1. FeScO3 (P63/mmc): r2SCAN+U magnetisation with spins free to turn 0.00 T, net moment per magnetic atom with spins free to turn 0.00 μB
2. MgNiFeRuO6 (R3): r2SCAN magnetisation with spins free to turn 0.22 T, net moment per magnetic atom with spins free to turn 0.62 μB
3. cubic Ca2Cu3Mn3Tc8O24 (Pm-3): r2SCAN+U magnetisation with spins free to turn 0.23 T, lead of the lowest order, collinear or not, over parallel spins 188 meV per magnetic atom
4. trigonal Ba2Fe6O11 (P321): r2SCAN+U magnetisation with spins free to turn 0.00 T, net moment per magnetic atom with spins free to turn 0.00 μB
5. triclinic Zn10Fe3P11S36 (P1): r2SCAN+rVV10 magnetisation with spins free to turn 0.02 T, lead of the lowest order, collinear or not, over parallel spins 193 meV per magnetic atom
6. hexagonal Re4FeAlB2 (P-6m2): r2SCAN magnetisation with spins free to turn 0.00 T, lead of the lowest order, collinear or not, over parallel spins 224 meV per magnetic atom
7. Mg8Fe2O11 (C222): r2SCAN magnetisation with spins free to turn 0.00 T, net moment per magnetic atom with spins free to turn 0.00 μB
8. Na2Mn3SiO6 (P-31m): r2SCAN+U magnetisation with spins free to turn 0.00 T, net moment per magnetic atom with spins free to turn 0.00 μB
9. hexagonal CaCuO2 (P6_122): r2SCAN+U magnetisation with spins free to turn 0.00 T, net moment per magnetic atom with spins free to turn 0.00 μB
10. Fe2MoO5 (P21/m): r2SCAN+U magnetisation with spins free to turn 0.00 T, net moment per magnetic atom with spins free to turn 0.00 μB
11. monoclinic Fe3ScO6 (P2_1): r2SCAN+U magnetisation with spins free to turn 0.14 T, lead of the lowest order, collinear or not, over parallel spins 201 meV per magnetic atom
12. rhombohedral YCu3InTc3O12 (R-3): r2SCAN+U magnetisation with spins free to turn 0.20 T, lead of the lowest order, collinear or not, over parallel spins 157 meV per magnetic atom